{"formula": "Cu", "sg": "Fm-3m", "case": "pulled along [111] under a steady isostatic pressure of 8 GPa, otherwise free to deform, stress and strain zeroed after pressurization", "xc": "DFT-r2SCAN", "remark": "past the first instability in r2SCAN", "volume strain ε_V in tension at ε = 12.5% [%]": 7.4, "volume strain ε_V in tension at ε = 15% [%]": 9.2, "volume strain ε_V in tension at ε = 17.5% [%]": 11.0, "volume strain ε_V in tension at ε = 20% [%]": 12.8, "volume strain ε_V in tension at ε = 22.5% [%]": 14.8, "volume strain ε_V in tension at ε = 25% [%]": 16.6}
{"formula": "Ru", "sg": "P63/mmc", "case": "in uniaxial strain normal to (0001), lateral lattice held", "xc": "DFT-r2SCAN", "volume strain ε_V in tension at ε = 1.2% [%]": 1.2, "volume strain ε_V in tension at ε = 3% [%]": 3.0, "volume strain ε_V in tension at ε = 6% [%]": 6.0}
{"formula": "SiO2", "sg": "P3_121", "case": "low-quartz structure, tension ∥ [0001], all other σ_ij = 0", "xc": "DFT-r2SCAN", "volume strain ε_V in tension at ε = 1% [%]": 0.8, "volume strain ε_V in tension at ε = 2.5% [%]": 1.9, "volume strain ε_V in tension at ε = 5% [%]": 4.1, "volume strain ε_V in tension at ε = 7.5% [%]": 6.5, "volume strain ε_V in tension at ε = 10% [%]": 8.9, "volume strain ε_V in tension at ε = 12.5% [%]": 9.8}
{"formula": "Rh", "sg": "Fm-3m", "case": "(110) equi-biaxial tensile straining with free Poisson relaxation perpendicular to the plane", "xc": "DFT-r2SCAN", "remark": "run without spin, though a magnetic state lies lower at the highest stress", "relative volume change at 0.8% biaxial strain [%]": 1.1, "relative volume change at 2% biaxial strain [%]": 2.9, "relative volume change at 4% biaxial strain [%]": 6.0, "relative volume change at 6% biaxial strain [%]": 9.1, "relative volume change at 8% biaxial strain [%]": 12.4}
{"formula": "AlN (aluminum nitride)", "sg": "P6_3mc", "case": "ordered alloy formed by replacing 1 out of every 4 Al atoms with Ga, wurtzite phase, neutral P3m1 Al3GaN4 cell with complete (0001) layers of Ga, sheared on the (10-10) plane in the [-12-10] direction, remaining stresses relaxed to zero", "xc": "DFT-r2SCAN", "volume strain ε_V under 1.4% applied shear strain [%]": 0.0, "volume strain ε_V under 3.5% applied shear strain [%]": 0.0, "volume strain ε_V under 7% applied shear strain [%]": -0.1, "volume strain ε_V under 10.5% applied shear strain [%]": -0.3, "volume strain ε_V under 14% applied shear strain [%]": -0.6, "volume strain ε_V under 17.5% applied shear strain [%]": -1.1}
{"formula": "BaTiO3 (barium titanium oxide)", "sg": "P4mm", "case": "tetragonal perovskite structure, in shear on (010) along [100], other stresses relaxed", "xc": "DFT-r2SCAN", "remark": "in r2SCAN the structure is unstable, or nearly so, even before it's strained", "volume strain ε_V under 1.4% applied shear strain [%]": 0.0, "volume strain ε_V under 3.5% applied shear strain [%]": 0.0, "volume strain ε_V under 7% applied shear strain [%]": 0.2, "volume strain ε_V under 10.5% applied shear strain [%]": 0.4, "volume strain ε_V under 14% applied shear strain [%]": 0.8, "volume strain ε_V under 17.5% applied shear strain [%]": 1.5}
{"formula": "GaAs", "sg": "F-43m", "case": "in compression along [110], other stresses relaxed", "xc": "DFT-r2SCAN", "remark": "past the first instability in r2SCAN", "(V − V_0)/V_0 at 16% strain in compression [%]": -9.5, "(V − V_0)/V_0 at 16.6% strain in compression [%]": -9.7, "(V − V_0)/V_0 at 18% strain in compression [%]": -9.8}
{"formula": "Si", "sg": "Fd-3m", "case": "shear plane (111), shear direction [11-2], remaining stresses zero", "xc": "DFT-r2SCAN", "volume strain ε_V under 21% applied shear strain [%]": -1.5, "volume strain ε_V under 24.5% applied shear strain [%]": -2.2, "volume strain ε_V under 28% applied shear strain [%]": -2.9, "volume strain ε_V under 31.5% applied shear strain [%]": -3.7, "volume strain ε_V under 35% applied shear strain [%]": -4.7, "volume strain ε_V under 38.5% applied shear strain [%]": -5.7}
{"formula": "CoSi2 (cobalt silicide)", "sg": "Fm-3m", "case": "cubic fluorite, compressed along [100] with the remaining strain components free to relax", "xc": "DFT-r2SCAN", "remark": "past the first instability in r2SCAN", "(V − V_0)/V_0 at 14% strain in compression [%]": -4.4, "(V − V_0)/V_0 at 16% strain in compression [%]": -5.1, "(V − V_0)/V_0 at 18% strain in compression [%]": -5.9, "(V − V_0)/V_0 at 20% strain in compression [%]": -6.7, "(V − V_0)/V_0 at 22% strain in compression [%]": -7.5, "(V − V_0)/V_0 at 24% strain in compression [%]": -8.0}
{"formula": "MoSi2", "sg": "I4/mmm", "case": "C11b structure, under a constant hydrostatic pressure of 8 GPa, in tension along [001], other stresses relaxed, stress and strain counted from the hydrostatic state", "xc": "DFT-r2SCAN", "remark": "past the first instability in r2SCAN", "volume strain ε_V in tension at ε = 12.5% [%]": 7.5, "volume strain ε_V in tension at ε = 15% [%]": 9.0, "volume strain ε_V in tension at ε = 17.5% [%]": 10.5, "volume strain ε_V in tension at ε = 20% [%]": 11.9, "volume strain ε_V in tension at ε = 22.5% [%]": 13.5, "volume strain ε_V in tension at ε = 25% [%]": 14.8}
{"formula": "AlAs (aluminum arsenide)", "sg": "F-43m", "case": "under [110] uniaxial tensile stress", "xc": "DFT-r2SCAN", "volume strain ε_V in tension at ε = 28.1% [%]": 5.9, "volume strain ε_V in tension at ε = 28.7% [%]": 5.4, "volume strain ε_V in tension at ε = 29.4% [%]": 5.0, "volume strain ε_V in tension at ε = 30% [%]": 4.6, "volume strain ε_V in tension at ε = 31.2% [%]": 3.0}
{"formula": "GaN (gallium nitride)", "sg": "P6_3mc", "case": "wurtzite phase, under uniaxial compressive stress in the [0001] direction", "xc": "DFT-r2SCAN", "(V − V_0)/V_0 at 12% strain in compression [%]": -5.9, "(V − V_0)/V_0 at 12.8% strain in compression [%]": -6.1, "(V − V_0)/V_0 at 14% strain in compression [%]": -6.5, "(V − V_0)/V_0 at 16% strain in compression [%]": -6.6}
{"formula": "Ge", "sg": "Fd-3m", "case": "shear plane (001), shear direction [110], remaining stresses zero", "xc": "DFT-r2SCAN", "volume strain ε_V under 21% applied shear strain [%]": 1.2, "volume strain ε_V under 24.5% applied shear strain [%]": 1.2, "volume strain ε_V under 26.8% applied shear strain [%]": 1.1, "volume strain ε_V under 28% applied shear strain [%]": 1.0, "volume strain ε_V under 29.8% applied shear strain [%]": 0.8, "volume strain ε_V under 31.5% applied shear strain [%]": 0.5}
{"formula": "SiC", "sg": "P6_3mc", "case": "4H, loaded perpendicular to the (11-20) planes, transverse cell dimensions clamped", "xc": "DFT-r2SCAN", "volume strain ε_V in tension at ε = 1.2% [%]": 1.2, "volume strain ε_V in tension at ε = 3% [%]": 3.0, "volume strain ε_V in tension at ε = 6% [%]": 6.0, "volume strain ε_V in tension at ε = 9% [%]": 9.0, "volume strain ε_V in tension at ε = 12% [%]": 12.0, "volume strain ε_V in tension at ε = 15% [%]": 15.0}
{"formula": "Ga2O3 (gallium oxide)", "sg": "C2/m", "case": "β-Ga2O3 structure type with b < c < a and β = 104°, under (010) biaxial tension, equal in-plane strains, zero out-of-plane normal stress", "xc": "DFT-r2SCAN", "relative volume change at 0.8% biaxial strain [%]": 1.1, "relative volume change at 2% biaxial strain [%]": 2.9, "relative volume change at 4% biaxial strain [%]": 6.0, "relative volume change at 6% biaxial strain [%]": 9.3}